DFT results

With HISS, we obtain for V_O defect in the interface region of SiO₂ on Si(001) (3.1 Å inside amorphous SiO₂ from interface 2, site with 2 bonds to Si, E_F set at E_V of Si, exchange with O₂ molecules) (remark: one site in one model; probably a metastable form; not checked against measurements) an E_form(q = +1) of 8.10 eV.

With r²SCAN+rVV10//rev-vdW-DF2, we obtain for SiI₂CH₂CHCH₂(ads) on NiSi(111) with Ni/Si termination (remark: the same calculation in rev-vdW-DF2 missed its lab check) a ΔE_form (ref. CH₄(g), SiH₄(g), HI(g), H₂(g)) of -1.23 eV.